First-principles data

Crystal & Symmetry & Case & Functional & Result \\
\hline
SiC & P6_3mc, No. 186 & 4H polytype, in biaxial tension in (0001), equal strains in the plane, free along its normal & RPBE & true stress averaged over the two in-plane directions at ε_biax = 0.8% 4.37 GPa; true stress averaged over the two in-plane directions at ε_biax = 2% 10.3 GPa; true stress averaged over the two in-plane directions at ε_biax = 4% 18.9 GPa; true stress averaged over the two in-plane directions at ε_biax = 6% 25.9 GPa; true stress averaged over the two in-plane directions at ε_biax = 8% 31.4 GPa; true stress averaged over the two in-plane directions at ε_biax = 10% 35.6 GPa \\
GaAs & F-43m, No. 216 & in biaxial tension in (110), equal strains in the plane, free along its normal & r2SCAN meta-GGA & true stress averaged over the two in-plane directions at ε_biax = 0.8% 1.27 GPa; true stress averaged over the two in-plane directions at ε_biax = 2% 3.05 GPa; true stress averaged over the two in-plane directions at ε_biax = 4% 5.68 GPa; true stress averaged over the two in-plane directions at ε_biax = 6% 7.86 GPa; true stress averaged over the two in-plane directions at ε_biax = 8% 9.60 GPa; true stress averaged over the two in-plane directions at ε_biax = 10% 10.9 GPa \\
SiO2 & P3_121, No. 152 & α-quartz structure, in biaxial tension in (0001), equal strains in the plane, free along its normal & r2SCAN meta-GGA & true stress averaged over the two in-plane directions at ε_biax = 0.8% 0.72 GPa; true stress averaged over the two in-plane directions at ε_biax = 2% 1.74 GPa; true stress averaged over the two in-plane directions at ε_biax = 4% 3.12 GPa; true stress averaged over the two in-plane directions at ε_biax = 5% 3.74 GPa; true stress averaged over the two in-plane directions at ε_biax = 5.5% 4.08 GPa; true stress averaged over the two in-plane directions at ε_biax = 6% 4.54 GPa \\
AlN & P6_3mc, No. 186 & wurtzite structure, in biaxial tension in (10-10), equal strains in the plane, free along its normal & RPBE & true stress averaged over the two in-plane directions at ε_biax = 0.8% 3.03 GPa; true stress averaged over the two in-plane directions at ε_biax = 2% 7.36 GPa; true stress averaged over the two in-plane directions at ε_biax = 4% 14.0 GPa; true stress averaged over the two in-plane directions at ε_biax = 6% 19.8 GPa; true stress averaged over the two in-plane directions at ε_biax = 8% 24.7 GPa; true stress averaged over the two in-plane directions at ε_biax = 10% 28.7 GPa \\
GaN & P63mc & wurtzite structure, in biaxial tension in (11-20), equal strains in the plane, free along its normal & RPBE & true stress averaged over the two in-plane directions at ε_biax = 0.8% 2.73 GPa; true stress averaged over the two in-plane directions at ε_biax = 2% 6.63 GPa; true stress averaged over the two in-plane directions at ε_biax = 4% 12.6 GPa; true stress averaged over the two in-plane directions at ε_biax = 6% 17.5 GPa; true stress averaged over the two in-plane directions at ε_biax = 8% 21.6 GPa; true stress averaged over the two in-plane directions at ε_biax = 10% 24.5 GPa \\
Si3N4 & P6_3/m, No. 176 & β-Si3N4-type structure, in biaxial tension in (11-20), equal strains in the plane, free along its normal & RPBE & true stress averaged over the two in-plane directions at ε_biax = 12% 37.6 GPa; true stress averaged over the two in-plane directions at ε_biax = 14% 40.7 GPa; true stress averaged over the two in-plane directions at ε_biax = 16% 43.1 GPa \\
C & Fd-3m, No. 227 & in biaxial tension in (111), equal strains in the plane, free along its normal & DFT (PBEsol) & true stress averaged over the two in-plane directions at ε_biax = 12% 87.4 GPa; true stress averaged over the two in-plane directions at ε_biax = 14% 92.7 GPa; true stress averaged over the two in-plane directions at ε_biax = 16% 96.2 GPa; true stress averaged over the two in-plane directions at ε_biax = 18% 98.2 GPa; true stress averaged over the two in-plane directions at ε_biax = 20% 99.0 GPa; true stress averaged over the two in-plane directions at ε_biax = 22% 98.7 GPa \\